the vapor-phase conversion of AlH(CH3)2 and BBr3 into AlH(CH3)Br and BBr2CH3 by exchange of ligands was studied in r²SCAN-D4//ωB97X-D3(BJ) (remark: not checked against measurements), where its activation enthalpy at 298 K (from separated reactants, singlet path) equals -0.2 kJ/mol.

the gas-phase silylation Rh(CH2CHCH2)3 + Si2Cl6 → Rh(CH2CHCH2)2(SiCl3) + SiCl3CH2CHCH2 was studied in PW6B95-D3(BJ)//ωB97X-D3(BJ) (remark: not checked against measurements; part of the path wasn't followed, so the barrier may be higher), where its activation enthalpy at 298 K (from separated reactants, singlet path) equals 103.7 kJ/mol.

Within r²SCAN-D4//ωB97X-D3(BJ), the homogeneous gas-phase protolytic reaction between Si(CH3)4 and HI producing SiI(CH3)3 and CH4 (remark: the same calculation in ωB97M-V missed its lab check on activation energies) is found to have an activation enthalpy at 298 K (from separated reactants, singlet path) of 123.0 kJ/mol.

Within PBE0-D3(BJ)//ωB97X-D3(BJ), the gas-phase protolysis Ru(CH3)Cp(CO)2 + HI → Ru(CH3)I(CO)2 + CpH (remark: the same calculation in ωB97M-V missed its lab check on activation energies) is found to have an activation enthalpy at 298 K (from separated reactants, singlet path) of 99.0 kJ/mol.

Within PW6B95-D3(BJ)//ωB97X-D3(BJ), the gas-phase conversion of SiBr4 to SiBr3SiCl3 via silylation by SiHCl3 with release of HBr (remark: not checked against measurements) is found to have an activation enthalpy at 298 K (from separated reactants, singlet path) of 260.7 kJ/mol.

Within PBE0-D3(BJ)//ωB97X-D3(BJ), the gas-phase protolysis MoO2F2 + (CH3)3CNH2 → MoO2((CH3)3CNH)F + HF (remark: the same calculation in ωB97M-V missed its lab check on activation energies; the saddle lies below the separated products) is found to have an activation enthalpy at 298 K (from separated reactants, singlet path) of 11.3 kJ/mol.

the gas-phase silylation SiH3N(CH3)2 + Si2Cl6 → CH3N(CH3)SiH2SiCl3 + SiHCl3 was studied in r²SCAN-D4//ωB97X-D3(BJ) (remark: not checked against measurements), where its activation enthalpy at 298 K (from separated reactants, singlet path) equals 189.7 kJ/mol.

Within PBE0-D3(BJ)//ωB97X-D3(BJ), the homogeneous gas-phase protolytic reaction between IrF6 and CH3SH producing Ir(CH3S)F5 and HF (remark: the same calculation in ωB97M-V missed its lab check on activation energies; strong spin-orbit coupling is left out) is found to have an activation enthalpy at 298 K (from separated reactants, doublet path) of 51.9 kJ/mol.